Simulation summary

Task: estimate the GGA-PBE result for the (110) surface of NiIn4 in Ccce (8.3 Å film).
Answer: surface energy 0.53 J/m2

Task: estimate the PET-OMat-S (machine-learned potential) result for the (100) surface of PdNiSi2 in Pmn21 (5.1 Å film).
Answer: surface energy 1.30 J/m2

Q: What does GGA-PBE give for the (1 1 0) facet of B1 zirconium(III) nitride (9.8 Å slab)?
A: The surface energy is 2.51 J/m2.

Q: What does MEAM (force field) give for the (311) surface of Rh in Fm-3m (12.5 Å film)?
A: The surface energy is 2.95 J/m2.

Task: estimate the LDA result for the (1 0 0) facet of ordered Zr0.5Ti0.5Si in Pmn2_1, no. 31 (5.6 Å slab) (remark: doubtful: it includes the strain energy of another functional's geometry).
Answer: surface energy 2.16 J/m2

Task: estimate the r²SCAN result for the (11-20) surface of TiHfCN in R3m (6.3 Å film) (remark: doubtful: it includes the strain energy of another functional's geometry).
Answer: surface energy 3.26 J/m2

Task: estimate the GGA-PBE result for the (1 1 0) facet of AuHf2 in I4/mmm, no. 139 (4.5 Å slab) (remark: doubtful: it includes the strain energy of another functional's geometry).
Answer: surface energy 1.82 J/m2

Q: What does MACE-MPA-0 (machine-learned potential) give for the (11-20) facet of AlInHgO4 in R3m, no. 160 (5.0 Å slab)?
A: The surface energy is 0.49 J/m2.